Computed values

| compound | system | functional | remark | result |
|---|---|---|---|---|
| Ni(CO)4 on hydroxylated α-Al2O3(0001) with 15.3 bridging OH per nm² | adsorbed as the whole molecule, 0.73 per square nanometre | r2SCAN+rVV10 | - | deformation energy of the substrate 0.02 eV; adsorbate distortion energy 0.02 eV; interaction term of the adsorption energy, with adsorbate and surface in their deformed geometries -0.57 eV; nonlocal correlation contribution to the adsorption energy (dispersion) -0.33 eV |
| adsorbed SiH2Cl2 on the Si0.5Ge0.5(100)-2×1 surface with singly Cl-terminated dimers (one Cl per dimer atom) | adsorbed as the whole molecule, 0.82 per square nanometre | r2SCAN+rVV10 | one random arrangement of the alloy | deformation energy of the substrate 0.01 eV; adsorbate distortion energy 0.00 eV; interaction term of the adsorption energy, with adsorbate and surface in their deformed geometries -0.25 eV; nonlocal correlation contribution to the adsorption energy (dispersion) -0.19 eV; ZPE change on adsorption 0.02 eV; highest harmonic vibrational frequency of the adsorbate 2297 1/cm |
| MeCHO adsorbed on bare Mo(110) | coverage 0.89 per nm², intact | r2SCAN+rVV10 | - | deformation energy of the substrate 0.16 eV; adsorbate distortion energy 2.81 eV; interaction term of the adsorption energy, with adsorbate and surface in their deformed geometries -5.38 eV; nonlocal correlation contribution to the adsorption energy (dispersion) -0.34 eV |
| O3 on non-crystalline SiO2 with 4.1 F per nm² | adsorbed as the whole molecule, 0.69 per square nanometre | r2SCAN+rVV10 | one small patch, and a learned potential made the glass; the surface is metastable, as it has a lower form | deformation energy of the substrate 0.01 eV; adsorbate distortion energy 0.00 eV; interaction term of the adsorption energy, with adsorbate and surface in their deformed geometries -0.39 eV; nonlocal correlation contribution to the adsorption energy (dispersion) -0.22 eV; ZPE change on adsorption 0.03 eV; highest harmonic vibrational frequency of the adsorbate 1235 1/cm |
| HCOOH on fluorinated monoclinic HfO2(001) with F_br at 7.6 nm⁻² | adsorbed as the whole molecule, 0.95 per square nanometre | r2SCAN+rVV10 | one of several forms of this termination; the surface is metastable, as it has a lower form | deformation energy of the substrate 0.36 eV; adsorbate distortion energy 0.38 eV; interaction term of the adsorption energy, with adsorbate and surface in their deformed geometries -2.32 eV; nonlocal correlation contribution to the adsorption energy (dispersion) -0.22 eV; ZPE change on adsorption 0.02 eV; highest harmonic vibrational frequency of the adsorbate 3080 1/cm |
| CHF3 adsorbed on bare TiSi2(001), Strukturbericht type C54 | adsorbed as the whole molecule, 0.64 per square nanometre | r2SCAN+rVV10 | the thin slab distorts; the surface is metastable, as it has a lower form | deformation energy of the substrate 0.02 eV; adsorbate distortion energy 0.05 eV; interaction term of the adsorption energy, with adsorbate and surface in their deformed geometries -0.57 eV; nonlocal correlation contribution to the adsorption energy (dispersion) -0.17 eV; ZPE change on adsorption 0.01 eV; highest harmonic vibrational frequency of the adsorbate 3108 1/cm |
| SiCl4 on the clean Ti-terminated TiN(111) surface | adsorbed as the whole molecule, 1.08 per square nanometre | r2SCAN+rVV10 | the slab's magnetism is unchecked; the slab's magnetism is probably much exaggerated; at best metastable, as a reacted form is lower in r2SCAN+rVV10 | deformation energy of the substrate 0.05 eV; adsorbate distortion energy 0.08 eV; interaction term of the adsorption energy, with adsorbate and surface in their deformed geometries -0.97 eV; nonlocal correlation contribution to the adsorption energy (dispersion) -0.48 eV; ZPE change on adsorption -0.01 eV; highest harmonic vibrational frequency of the adsorbate 563 1/cm |
| atomic N adsorbed on W(110), with half a layer of O in threefold hollows (2×1) | adsorbate loading of 0.88 per nm² | r2SCAN+rVV10 | a bond of the surface opens | deformation energy of the substrate 0.71 eV; interaction term of the adsorption energy, with adsorbate and surface in their deformed geometries -6.92 eV; nonlocal correlation contribution to the adsorption energy (dispersion) -0.14 eV; ZPE change on adsorption 0.10 eV; highest harmonic vibrational frequency of the adsorbate 615 1/cm |
| HNMe2 adsorbed on a free monolayer of h-BN | adsorbed as the whole molecule, 0.74 per square nanometre | r2SCAN+rVV10 | - | deformation energy of the substrate 0.02 eV; adsorbate distortion energy 0.00 eV; interaction term of the adsorption energy, with adsorbate and surface in their deformed geometries -0.34 eV; nonlocal correlation contribution to the adsorption energy (dispersion) -0.19 eV |
| HfBr4 adsorbed on diamond(100)-(2×1), with one H on each dimer atom | coverage 0.99 per nm², intact | r2SCAN+rVV10 | - | deformation energy of the substrate 0.00 eV; adsorbate distortion energy 0.00 eV; interaction term of the adsorption energy, with adsorbate and surface in their deformed geometries -0.44 eV; nonlocal correlation contribution to the adsorption energy (dispersion) -0.37 eV; ZPE change on adsorption 0.01 eV; highest harmonic vibrational frequency of the adsorbate 277 1/cm |
| Ta(NtBu)(NEt2)3 adsorbed on β-Si3N4(0001) with 6.0 OH and 6.0 NH per nm² | adsorbed as the whole molecule, 0.67 per square nanometre | r2SCAN+rVV10 | the surface is metastable, as it has a lower form; at best metastable, as a reacted form is lower in r2SCAN+rVV10 | deformation energy of the substrate 0.41 eV; adsorbate distortion energy 0.22 eV; interaction term of the adsorption energy, with adsorbate and surface in their deformed geometries -1.82 eV; nonlocal correlation contribution to the adsorption energy (dispersion) -0.81 eV |
| SiH3(NMe2) adsorbed on Si(111), with one H on each top Si atom | adsorbed as the whole molecule, 0.87 per square nanometre | r2SCAN+rVV10 | - | deformation energy of the substrate 0.00 eV; adsorbate distortion energy 0.00 eV; interaction term of the adsorption energy, with adsorbate and surface in their deformed geometries -0.28 eV; nonlocal correlation contribution to the adsorption energy (dispersion) -0.22 eV |
| SiMe3(NMe2) adsorbed on a free monolayer of WSe2 | adsorbed as the whole molecule, 0.66 per square nanometre | r2SCAN+rVV10 | - | deformation energy of the substrate 0.00 eV; adsorbate distortion energy 0.01 eV; interaction term of the adsorption energy, with adsorbate and surface in their deformed geometries -0.54 eV; nonlocal correlation contribution to the adsorption energy (dispersion) -0.42 eV |
| MeNH2 adsorbed on bare monoclinic ZrO2(-111) | adsorbed as the whole molecule, 0.75 per square nanometre | r2SCAN+rVV10 | - | deformation energy of the substrate 0.26 eV; adsorbate distortion energy 0.03 eV; interaction term of the adsorption energy, with adsorbate and surface in their deformed geometries -1.78 eV; nonlocal correlation contribution to the adsorption energy (dispersion) -0.25 eV |
| CF2 on Ir(111) precovered with 0.25 ML O in fcc sites, (2×2) cell | adsorbed as the whole molecule, 0.98 per square nanometre | r2SCAN+rVV10 | at best metastable, as a reacted form is lower in r2SCAN+rVV10 | deformation energy of the substrate 0.33 eV; adsorbate distortion energy 0.01 eV; interaction term of the adsorption energy, with adsorbate and surface in their deformed geometries -3.37 eV; nonlocal correlation contribution to the adsorption energy (dispersion) -0.25 eV; ZPE change on adsorption 0.10 eV; highest harmonic vibrational frequency of the adsorbate 1228 1/cm |
| TiCl4 on clean AlN(10-10) | adsorbed as the whole molecule, 1.08 per square nanometre | r2SCAN+rVV10 | partly dissociated, with a bond stretched by over 18% | deformation energy of the substrate 3.07 eV; adsorbate distortion energy 5.83 eV; interaction term of the adsorption energy, with adsorbate and surface in their deformed geometries -13.69 eV; nonlocal correlation contribution to the adsorption energy (dispersion) -0.60 eV; ZPE change on adsorption 0.04 eV; highest harmonic vibrational frequency of the adsorbate 467 1/cm |
| HfCl4 adsorbed on fluorinated bixbyite In2O3(111), with 3.4 bridging F per nm² | coverage 0.56 per nm², intact | r2SCAN+rVV10 | a bond of the surface opens | deformation energy of the substrate 2.71 eV; adsorbate distortion energy 2.09 eV; interaction term of the adsorption energy, with adsorbate and surface in their deformed geometries -7.59 eV; nonlocal correlation contribution to the adsorption energy (dispersion) -0.59 eV; ZPE change on adsorption 0.03 eV; highest harmonic vibrational frequency of the adsorbate 403 1/cm |
| Hf(NMe2)4 adsorbed on Ru(0001), with a full layer of H in fcc hollows | adsorbed as the whole molecule, 0.99 per square nanometre | r2SCAN+rVV10 | partly dissociated, with a bond stretched by over 18%; a bond of the surface opens | deformation energy of the substrate 2.24 eV; adsorbate distortion energy 3.43 eV; interaction term of the adsorption energy, with adsorbate and surface in their deformed geometries -7.20 eV; nonlocal correlation contribution to the adsorption energy (dispersion) -1.28 eV |
| ClF3 on wurtzite-type ZnO(10-10) bearing 3.0 singly coordinated OH, 3.0 bridging OH and 3.0 molecular H2O per nm² | adsorbed as the whole molecule, 0.75 per square nanometre | r2SCAN+rVV10 | partly dissociated, with a bond stretched by over 18%; at best metastable, as a reacted form is lower in r2SCAN+rVV10; a bond of the surface opens | deformation energy of the substrate 1.29 eV; adsorbate distortion energy 1.04 eV; interaction term of the adsorption energy, with adsorbate and surface in their deformed geometries -3.56 eV; nonlocal correlation contribution to the adsorption energy (dispersion) -0.24 eV; ZPE change on adsorption 0.02 eV; highest harmonic vibrational frequency of the adsorbate 618 1/cm |
| TiCl4 on GaAs(110) with every top Ga capped by one OH and every top As capped by one H | adsorbed as the whole molecule, 0.74 per square nanometre | r2SCAN+rVV10 | the surface is metastable, as it has a lower form; at best metastable, as a reacted form is lower in r2SCAN+rVV10 | deformation energy of the substrate 0.31 eV; adsorbate distortion energy 0.74 eV; interaction term of the adsorption energy, with adsorbate and surface in their deformed geometries -2.22 eV; nonlocal correlation contribution to the adsorption energy (dispersion) -0.37 eV; ZPE change on adsorption 0.02 eV; highest harmonic vibrational frequency of the adsorbate 438 1/cm |
| Sn(NMe2)4 adsorbed on amorphous InGaZnO4 with 6.9 OH per nm² | coverage 0.86 per nm², intact | r2SCAN+rVV10 | one small patch, and a learned potential made the glass; the surface is metastable, as it has a lower form; at best metastable, as a reacted form is lower in r2SCAN+rVV10 | deformation energy of the substrate 1.67 eV; adsorbate distortion energy 1.24 eV; interaction term of the adsorption energy, with adsorbate and surface in their deformed geometries -5.41 eV; nonlocal correlation contribution to the adsorption energy (dispersion) -1.08 eV |
| SiH2(NMe2)2 adsorbed on bare NiAl(110) | adsorbed as the whole molecule, 1.08 per square nanometre | r2SCAN+rVV10 | - | deformation energy of the substrate 0.49 eV; adsorbate distortion energy 1.74 eV; interaction term of the adsorption energy, with adsorbate and surface in their deformed geometries -4.38 eV; nonlocal correlation contribution to the adsorption energy (dispersion) -0.65 eV |
| tBuCOOH adsorbed on Co(0001), with a full layer of H in fcc hollows | adsorbed as the whole molecule, 1.19 per square nanometre | r2SCAN+rVV10 | - | deformation energy of the substrate 0.01 eV; adsorbate distortion energy 0.01 eV; interaction term of the adsorption energy, with adsorbate and surface in their deformed geometries -0.51 eV; nonlocal correlation contribution to the adsorption energy (dispersion) -0.38 eV |
| TiCl4(ads) on bare cubic-phase TaN(100), distorted | adsorbed as the whole molecule, 0.65 per square nanometre | r2SCAN+rVV10 | the thin slab distorts; the surface is metastable, as it has a lower form | deformation energy of the substrate 1.32 eV; adsorbate distortion energy 3.53 eV; interaction term of the adsorption energy, with adsorbate and surface in their deformed geometries -10.16 eV; nonlocal correlation contribution to the adsorption energy (dispersion) -0.76 eV; ZPE change on adsorption 0.04 eV; highest harmonic vibrational frequency of the adsorbate 341 1/cm |
| AlCl3 on clean Cu2O(111) | adsorbed as the whole molecule, 0.81 per square nanometre | r2SCAN+rVV10 | distant slab atoms move, so it may depend on the cell's size; the surface is metastable, as it has a lower form | deformation energy of the substrate 1.07 eV; adsorbate distortion energy 0.94 eV; interaction term of the adsorption energy, with adsorbate and surface in their deformed geometries -5.44 eV; nonlocal correlation contribution to the adsorption energy (dispersion) -0.38 eV; ZPE change on adsorption 0.04 eV; highest harmonic vibrational frequency of the adsorbate 759 1/cm |